Computed values

1. Rh(acac)(CO)2 adsorbed on Al/Rh-terminated RhAl(110), acac: acetylacetonate: optB88-vdW//rev-vdW-DF2 (remark: the same calculation in rev-vdW-DF2 missed its lab check on binding energies) harmonic Gibbs free energy of adsorption at 10 Pa and 200 °C -1.14 eV, harmonic Gibbs free energy of adsorption at 10 Pa and 300 °C -0.81 eV, harmonic Gibbs free energy of adsorption at 10 Pa and 400 °C -0.49 eV
2. a-InGaZnO$_4$ (low density, 5.24 g/cc), O atom (bonded to 2 Ga and 1 Zn; 2.69 Å from the defect) at interstitial H (charge +1; as a hydroxyl; nearest metals Ga at 2.4 Å, Ga at 2.5 Å, Ga at 2.5 Å, Ga at 2.6 Å and Zn at 2.8 Å): LAK on r2SCAN geometries (remark: such values missed their lab check; a learned potential made the glass) oxygen-17 quadrupolar coupling C_Q 5.03 MHz
3. polar orthorhombic (Pca21) Hf0.5Zr0.5O2 with Te on 3.12% of the cation sites, stress-free, one quasi-random Zr16Hf15TeO64 cell, uniform polarization reversal with the polar and spacer layers swapping roles: DFT (PBEsol) (remark: not checked against measurements) energy of the switched state relative to the initial state, with the dopant sites unchanged 0.1 meV per formula unit, switched charge density along c divided by two (P$_s$) 52.5 μC/cm2
4. reactant complex of the gas-phase protolysis IrCp(CO)2 + HCOOH → Ir(HCOO)(CO)2 + CpH, singlet: ωB97X-D3(BJ) entropy difference ΔS vs. free reactants (298 K, 1 bar) -155.4 J/(mol K), sum of Hirshfeld atomic charges Σq over the fragment from reactant 1 0.08 e
5. Ru(cyclo[C(CHCH3)CHCHCHCH])(EtCp) adsorbed on Ru(0001): RPBE//rev-vdW-DF2 (remark: the same calculation in rev-vdW-DF2 missed its lab check) formation energy E$_f$ with respect to solid ruthenium and gaseous CH$_4$ and H$_2$ 16.14 eV
6. I in place of one N atom 4.3 Å below the TiN(100) surface: RPBE on rescaled rev-vdW-DF2 geometries (remark: the same calculation in rev-vdW-DF2 missed its lab check on pure metals; run without spin, though it may be magnetic) substitution energy (I taken from gaseous HI minus ½ H2, N returned to gaseous NH3 minus 3/2 H2) 10.12 eV
7. zinc-blende-type AlN alloyed with Zn and Zr at cation fractions of 8.33% and 8.33%, respectively, stress-free, one quasi-random Al40Zn4Zr4N48 cell: r2SCAN+rVV10 (remark: not checked against measurements) cell length a 4.434 Å
8. unsupported (111) nanosheet comprising 5 cationic layers of orthorhombic Pca21-ZrO$_2$, polar axis c, with 1 × (O replaced by 2 Cl) on each face per 46 Å² cell: r2SCAN+rVV10 (remark: not checked against measurements; it may have no barrier to the lower form; only metastable) mid-film polar off-centering as a proportion of bulk, measured along the bulk off-centering direction 62 %, mid-film cation–anion polar displacement (in-plane magnitude) 0.179 Å, cation off-centering with respect to the anion sublattice in the middle of the film, toward the positive face 0.060 Å
9. reaction Y(NH$_2$)$_2$(g) + e⁻ → Y(NH$_2$)(g) + NH$_2$⁻(g): CCSD(T)//ωB97X-D3(BJ) (remark: not checked against measurements) thermochemical threshold E$_{th}$(0 K) 2.83 eV
10. amorphous In-Ga-Zn oxide (In:Ga:Zn = 1:2:1), O atom (bonded to 1 In, 1 Ga and 1 Zn; 2.99 Å from the defect) at an O vacancy holding two H (charge 0; as two H on metals; the missing O was bonded to 1 Ga and 3 Zn; nearest metals Zn at 1.7 Å, Zn at 1.9 Å, Zn at 1.9 Å, Ga at 2.4 Å and In at 3.5 Å): r2SCAN meta-GGA (remark: such values missed their lab check; a learned potential made the glass; includes a lasting rearrangement of the glass) oxygen-17 quadrupolar coupling C_Q 4.92 MHz, η (EFG) 0.15
11. single Cu interstitial in densified amorphous SiO$_2$, charge +1, mean over cells: r2SCAN meta-GGA (remark: the glass is a bond-switching model) Q$_{Bader}$(Cu) at the saddle point of the migration path 0.76 e, transition-state total magnetic moment for migration 0 Bohr magnetons, first-neighbor distance of Cu at the saddle point for migration 1.97 Å, strain energy of the glass at the transition state of migration 0.63 eV
12. Al$_6$Re (Cmcm, #63), $\mathrm{Al_{Re}}$ center: PBEsol + dilute-defect thermodynamics (remark: not checked against measurements) effective formation energy at 300 °C in the stoichiometric crystal 1.26 eV, apparent defect formation energy at 300 °C, 0.2 at.% excess Al 0.00 eV, apparent defect formation energy at 300 °C, 0.2 at.% excess Re 3.07 eV